Simulation summary

Q: What does GGA-PBE give for KInS2 (R-3m) (on the lattice of KLuS2)?
A: The average electron effective mass is 0.21 m_0.